Calculated properties

Compound & System & Method & Remark & Log10 of the rate constant of the reaction from the adsorbed state in s⁻¹ (250 °C) \\
\hline
amorphous SiO2 with 4.1 OH per nm² & reaction O-[C3H9Si]* + Hf(OtBu)4 → O-Hf(OtBu)3* + [C3H9Si]OtBu (Hf(OtBu)4 = tetrakis(tert-butoxo)hafnium) at a full inhibitor layer of (dimethylamino)trimethylsilane (bound by SiMe3(NMe2) + H* → SiC3H9* + C2H7N; 2.8 per nm²), 1.45 nm² cell, gas at 10 Pa & transition-state theory on ωB97M-V//r²SCAN+rVV10 & not checked against measurements; one patch of a glass that a learned potential made; the slab has a lower form; with estimated vibrations & -15.8 \\